DFT results

With GGA-PBEsol, we obtain for silver diffusion along the (11-22)[1-100] symmetric tilt grain boundary in hexagonal close-packed ruthenium (remark: the same calculation in r2SCAN missed its lab check) an Em of the substitutional Ag–Ru vacancy pair along [1-100] of 2.24 eV and an Em of the substitutional Ag–Ru vacancy pair along [11-2-3] of 1.66 eV.